{"compound": "L12 FeNi3(111) slab", "system": "film thickness 8.0 Å", "method": "WC", "remark": "doubtful", "spin polarization ratio near the Fermi energy [%]": -65.62}